Q: What does PBEsol on HSE06 geometries give for the Ta-Zr pair (Ta_{Hf}–Zr_{Hf}) in monoclinic hafnium dioxide (charge 0, spin 1/2, about C1 symmetry, nucleus: Hf with 7 O at 2.05 to 2.25 Å, 4.04 Å from the atom with the most spin)?
A: The ∫(ρ↑ − ρ↓) dV over the atom's Voronoi cell is 0.011 electrons.

Task: estimate the DD-PBE0 on HSE06 geometries result for a defect pair of a vanadium dopant on a Si site and an interstitial F atom in 4H-carborundum [P63mc] (4H polytype, charge -1, spin 1/2, on the hexagonal site of Si, about Cs symmetry, nucleus: Si with 1 F at 1.88 Å and 4 C at 1.91 to 1.94 Å, 3.08 Å from the atom with the most spin, mean of 2 alike) (remark: a mean over unlike nuclei or directions).
Answer: ∫(ρ↑ − ρ↓) dV over the atom's Voronoi cell 0.009 electrons